At the transition-state theory on rev-vdW-DF2//r²SCAN+rVV10 level, dicarbonyl(methylcyclopentadienyl)(nitrosyl)molybdenum adsorbed on a full inhibitor layer of acetic acid (bound by AcOH + OH* → C2H3O2* + H2O; 3.4 per nm²) on amorphous SiO2 with 4.1 OH per nm² (1.45 nm² cell, gas at 10 Pa) (remark: not checked against measurements; one patch of a glass that a learned potential made; the slab has a lower form; with estimated vibrations) shows a log10(θ) at adsorption-desorption equilibrium for the intact molecule, 250 °C, reactions ignored of -8.8.
According to transition-state theory on r²SCAN+rVV10, the reaction O-H* + HfCl4 → O-HfCl3* + HCl at a full inhibitor layer of FC6H4NH2 (bound by FC6H4NH2 + OH* → C6H5NF* + H2O; 3.3 per nm²) on a-HfO₂ with a surface OH coverage of 6.7 per nm² (1.19 nm² cell, gas at 10 Pa) (remark: not checked against measurements; from a constrained structure, not a true saddle; one patch of a glass that a learned potential made; the top may be a constrained point on the way into the layer; with estimated vibrations) has a k_B T² d ln k/dT for the reaction from the adsorbed state at 250 °C of 0.48 eV, a log10 A (s⁻¹), reaction from the adsorbed state, 250 °C of 13.8, a log10 k_fwd (k_fwd in s⁻¹, adsorbed reactant) at 250 °C of 9.2 and a log10 of the reaction probability at 250 °C of -1.9.
According to transition-state theory on rev-vdW-DF2//r²SCAN+rVV10, the reaction O-H* + MoO2Cl2 → O-MoO2Cl* + HCl at a full inhibitor layer of acetic acid (bound by AcOH + OH* → C2H3O2* + H2O; 4.1 per nm²), less one molecule per cell, on native oxide of molybdenum, modeled as amorphous MoO₃ with 4.1 OH per nm² (1.46 nm² cell, gas at 10 Pa) (remark: not checked against measurements; a structure isn't fully relaxed; from a constrained structure, not a true saddle; one patch of a glass that a learned potential made; the reference layer relaxed to a lower form; with estimated vibrations) has a log10 of the site-normalized net reaction rate in s⁻¹ at 250 °C, with competing channels neglected of 0.2, a log10 of the site-normalized net reaction rate in s⁻¹ at 400 °C, with competing channels neglected of -0.1 and a log10 of the site-normalized net reaction rate in s⁻¹ at 550 °C, with competing channels neglected of -0.2.
According to transition-state theory on optB88-vdW//r²SCAN+rVV10, the reaction Ru(EtCp)(NC4H4) → Ru(EtCp)* + NC4H4* (Ru(EtCp)(NC4H4) = (ethylcyclopentadienyl)(pyrrolyl)ruthenium) on pristine TiN(100) (1.16 nm² cell, gas at 10 Pa) (remark: r2SCAN+rVV10 missed its lab check on sticking probabilities; a higher saddle may lie on the way; a lower, reacted state exists; an approximate top, which may be no true saddle; with estimated vibrations) has a k_B T² d ln k/dT for the reaction from the adsorbed state at 250 °C of 1.06 eV, a log10 k_fwd (k_fwd in s⁻¹, adsorbed reactant) at 250 °C of 3.0, a log10 k_r (reverse reaction, k_r in s⁻¹) at 250 °C of -6.2 and a log10 of the reaction probability at 250 °C of -0.3.
At the optB88-vdW//r²SCAN+rVV10 level, the reaction [C4H9S]* + Ta(NMe2)5 → NMe2* + [C4H9S]Ta(NMe2)4 (Ta(NMe2)5 = pentakis(dimethylamido)tantalum) at a full inhibitor layer of butanethiol (bound by BuSH → C4H9S* + ½ H2; 6.1 per nm²), less one molecule per cell, on pristine W(110) (1.48 nm² cell) (remark: not checked against measurements; an inhibitor lifts off the surface, over an unknown barrier; from a constrained structure, not a true saddle; the reference layer relaxed to a lower form) shows a transition-state energy relative to the separated reactants of 7.46 eV and an activation barrier from the adsorbed state of 8.36 eV.
At the transition-state theory on optB88-vdW//r²SCAN+rVV10 level, Si(NCO)4 adsorbed on a full inhibitor layer of butanethiol (bound by BuSH → C4H9S* + ½ H2; 6.1 per nm²) on pristine Cu(111) (1.48 nm² cell, gas at 10 Pa) (remark: not checked against measurements; with estimated vibrations) shows a log10(θ) at adsorption-desorption equilibrium for the intact molecule, 250 °C, reactions ignored of -9.2.
At the ωB97M-V//r²SCAN+rVV10 level, H2 adsorbed on hydroxylated monoclinic ZrO2(-111), with 4.5 bridging OH per nm², carrying the product of O-H* + Ru(cymene)(chd) → O-Ru(cymene)(chd·H)* (1.33 nm² cell) (remark: not checked against measurements) shows an energy change on adsorption of the intact molecule (negative if bound) of -0.15 eV.
At the transition-state theory on r²SCAN+rVV10 (no better than guessing on published processes) level, the initial uptake of methoxo(methyl)bis(methylcyclopentadienyl)hafnium with no inhibitor on Si(100)-(2×1) surface with one OH and one H per dimer, all OH on one side of the row, against amorphous SiO₂ with an OH density of 4.1 per nm² (precursor at 10 Pa) (remark: this method missed its lab check on sticking probabilities; first steps on ideal surfaces, not a film's selectivity; one patch of a glass that a learned potential made; the reference surface relaxed to a lower form; the slab has a lower form; this approach missed its lab check on selectivity) shows a log10 of the adsorption rate ratio hydroxylated Si/SiO₂ at 150 °C of -2.3, a log10 of the adsorption rate ratio hydroxylated Si/SiO₂ at 250 °C of -2.7 and a log10 of the adsorption rate ratio hydroxylated Si/SiO₂ at 350 °C of -2.5.
At the rev-vdW-DF2//r²SCAN+rVV10 level, the reaction CH3S* + H2O → MeSH + OH* at a full inhibitor layer of methanethiol (bound by MeSH → CH3S* + ½ H2; 6.3 per nm²) on pristine Ru(0001) (1.57 nm² cell) (remark: r2SCAN+rVV10 missed its lab check on layers' densities and losses; a higher saddle may lie on the way) shows an activation barrier from the adsorbed state of 1.11 eV and a transition-state energy relative to the separated reactants of 0.65 eV.
According to transition-state theory on optB88-vdW//r²SCAN+rVV10, bis(ethylcyclopentadienyl)ruthenium adsorbed on a full inhibitor layer of aniline (bound by aniline → C6H6N* + ½ H2; 3.0 per nm²) on pristine Rh(111) (0.99 nm² cell, gas at 10 Pa) (remark: not checked against measurements; crowded by its periodic images; its electronic state is in doubt; r2SCAN+rVV10's magnetism here may be an artefact; with estimated vibrations) has a log10(θ) at adsorption-desorption equilibrium for the intact molecule, 250 °C, reactions ignored of -1.4.
According to rev-vdW-DF2//r²SCAN+rVV10, the reaction MoCl5 → MoCl4* + Cl* at a full inhibitor layer of octylphosphonic acid (bound by OctPO3H2 → PC8H18O3* + ½ H2; 5.9 per nm²), less one molecule per cell, on pristine Mo(110) (1.54 nm² cell) (remark: not checked against measurements; from a constrained structure, not a true saddle; the reference layer relaxed to a lower form; the top may be a constrained point on the way into the layer) has a transition-state energy relative to the separated reactants of 0.97 eV.
According to transition-state theory on rev-vdW-DF2//r²SCAN+rVV10, the reaction Co(C5H5)* + H2 → CoH* + CpH on amorphous Si3N4 with 4.3 NH2 and 4.3 NH per nm², carrying the product of N-H* + CoCp2 → N-Co(C5H5)* + CpH (1.16 nm² cell, gas at 10 Pa) (remark: not checked against measurements; a bond of the adsorbed molecule is much longer than in the gas; includes a rearrangement of the surface; its edge-sharing tetrahedra may be unusually reactive; one patch of a glass that a learned potential made; the precursor's own reaction is doubtful; the reference surface relaxed to a lower form; the slab has a lower form) has a log10 of the site-normalized net reaction rate in s⁻¹ at 150 °C, with competing channels neglected of -10.8, a log10 of the site-normalized net reaction rate in s⁻¹ at 250 °C, with competing channels neglected of -7.3, a log10 of the site-normalized net reaction rate in s⁻¹ at 350 °C, with competing channels neglected of -5.1 and a log10 of the site-normalized net reaction rate in s⁻¹ at 450 °C, with competing channels neglected of -3.4.